Calculated properties

[HSE06 on r2SCAN geometries] low-density non-crystalline InGaZnO4 (mass density 5.53 g/cm³), Ga atom (bonded to 4 O; 2.23 Å from the defect) at interstitial H (charge -1; as a hydroxyl; nearest metals Ga at 2.2 Å, Zn at 2.4 Å, In at 2.7 Å, Ga at 2.8 Å and Zn at 2.9 Å) (remark: such values missed their lab check; a learned potential made the glass; metals trap two of the electrons, and in HSE06 such forms are almost never as stable as charge +1; includes a lasting rearrangement of the glass; the sign means little, as η is near 1): quadrupole coupling C_Q of ⁷¹Ga = -15.9 MHz